DFT results

With ωB97M-V/SMD//B3LYP-D4 with no outer waters, we obtain for the [MoO<sub>2</sub>(C<sub>6</sub>H<sub>4</sub>O<sub>2</sub>)<sub>2</sub>]²⁻ anion in water (distorted octahedral, singlet, ligand bound by 4 phenolic O; ligand, in any protonation state: catecholate) a partial charge on Mo from IAO population analysis of 1.83 e, a mean intrinsic atomic orbital charge per catecholate ligand of -1.21 e and an average oxo ligand charge (IAO) of -0.70 e.